Calculated properties

With r²SCAN, we obtain for Pb2RhHf6 [P-62m, No. 189] (-1% uniaxial deformation along [0001]) a DOS within ~0.2 eV of E_F of 0.683 states/eV per atom and a uniaxial stress (tension positive) of -1.034 GPa. With r2SCAN+SOC, we obtain for AlTa5 [C2/m, No. 12] (under 6 GPa pressure) a DOS within ~0.2 eV of E_F of 0.758 states/eV per atom. Calculations on ZrHf2O [Cc, No. 9] (biaxially strained by +0.5% in the (001) plane) with r²SCAN yield a DOS within ~0.2 eV of E_F of 0.307 states/eV per atom, an E_strained − E_unstrained of 0.796 meV/atom and a mean in-plane normal stress in the tension-positive convention of 1.427 GPa. Calculations on In2Co [Fm-3m, No. 225] with OFR2 yield a DOS within ~0.2 eV of E_F of 0.789 states/eV per atom and an average electron speed at the Fermi level of 5.224 10⁵ m/s. With r²SCAN, we obtain for MoTa2TiO6 [R3, No. 146] a DOS within ~0.2 eV of E_F of 0.234 states/eV per atom, a spin polarization near the Fermi level of 87.72 % and a maximum local spin moment of 0.912 Bohr magnetons. With r²SCAN, we obtain for ZnPbSe2 [P4/mmm, No. 123] a DOS within ~0.2 eV of E_F of 0.189 states/eV per atom and an average electron speed at the Fermi level of 7.292 10⁵ m/s. Calculations on SnMn8 [I4/mmm, No. 139] (+1% uniaxial deformation along [001]) with r2SCAN+SOC yield a DOS within ~0.2 eV of E_F of 1.012 states/eV per atom. Calculations on TaNi7 [I4/mmm] with GGA-PBEsol yield a DOS within ~0.2 eV of E_F of 1.227 states/eV per atom.